Calculated properties

h-boron nitride, v_N-H_i, at the measured lattice, charge -1, spin 1/2, about Cs symmetry, nucleus: B with 3 N at 1.44 to 1.47 Å, 2.67 Å from the atom with the most spin, mean of 2 alike | HSE06 | quadrupole coupling eQVzz/h of ¹¹B: 3.58 MHz | field-gradient asymmetry η: 0.17 | net spin on the atom (in its Voronoi cell): 0.015 electrons | net s spin on the atom (in its PAW sphere): 0.001 electrons | net p spin on the atom (in its PAW sphere): 0.009 electrons
4H-silicon carbide, B_C-B_C, 4H polytype, charge -1, spin 1/2, on the quasi-cubic site of C and the quasi-cubic site of C, about Cs symmetry, nucleus: B with 4 Si at 1.92 to 1.96 Å, part of the defect and with the most spin, mean of 2 alike | r²SCAN on HSE06 geometries | quadrupole coupling eQVzz/h of ¹¹B: 1.34 MHz | net spin on the atom (in its Voronoi cell): 0.227 electrons
α-quartz silica in P3_221, no. 154, B_Si-N_O, charge 0, spin 1, about C1 symmetry, nucleus: B with 3 O at 1.42 to 1.43 Å and 1 N at 1.63 Å, part of the defect, 1.63 Å from the atom with the most spin | r²SCAN on HSE06 geometries (remark: the ground state is unsure; HSE06, which gave the structure, may spread the hole too far) | quadrupole coupling eQVzz/h of ¹¹B: 1.32 MHz | net spin on the atom (in its Voronoi cell): -0.023 electrons
wurtzite GaN in P63mc, B on Ga's site next to a vacancy of Ga, charge -2, spin 1/2, about C1 symmetry, nucleus: B with 4 N at 1.60 to 1.66 Å, part of the defect, 1.6 Å from the atom with the most spin | HSE06 | quadrupole coupling eQVzz/h of ¹¹B: -0.27 MHz | field-gradient asymmetry η: 0.85 | net spin on the atom (in its Voronoi cell): -0.012 electrons | net s spin on the atom (in its PAW sphere): -0.005 electrons | net p spin on the atom (in its PAW sphere): -0.016 electrons
beta-silicon nitride, B_Si-B_Si, charge -1, spin 1/2, about Cs symmetry, nucleus: B with 4 N at 1.59 to 1.71 Å, part of the defect, 1.71 Å from the atom with the most spin | HSE06 | quadrupole coupling eQVzz/h of ¹¹B: 0.63 MHz | field-gradient asymmetry η: 0.57 | net spin on the atom (in its Voronoi cell): -0.011 electrons | net s spin on the atom (in its PAW sphere): -0.004 electrons | net p spin on the atom (in its PAW sphere): -0.014 electrons